Calculated properties

When a (001)-oriented surface of CaLa2Sb2 (I4/mmm) is calculated with r²SCAN+rVV10, the E_vac − EF is 3.00 eV.

When the (001) surface of HfNi2Si3 (I4/mmm) (no spin) is calculated with r2SCAN meta-GGA, the E_vac − EF is 4.47 eV.

When the (112) surface of Mo3Si4 (I4/mmm) is calculated with r2SCAN meta-GGA, the E_vac − EF is 4.15 eV.

We ran r2SCAN meta-GGA on a (111)-oriented surface of L12 YbIn3 and found that its E_vac − EF is 3.84 eV.